Calculated properties

| Crystal | System | Functional | Free electrons' plasma energy from the bands [eV] | Plasma edge from the bands [eV] | Ε1 at 1064 nm from the bands | Ε2 at 1064 nm from the bands |
|---|---|---|---|---|---|---|
| cubic perovskite SrVO3 | wavelength: 1064, mass: 1.57 | PBEsol bands without spin | 3.36 | 1.36 | -2.5 | 0.70 |